| Compound | Symmetry | Theory | Remark | Energy of mixing ΔE_mix (reference states: VC and WC, both in space group P-6m2) [meV per atom] |
|---|---|---|---|---|
| vanadium tungsten carbide (VWC2) | Imm2, #44 | r2SCAN-L | doubtful: it includes the strain energy of another functional's geometry | 25.45 |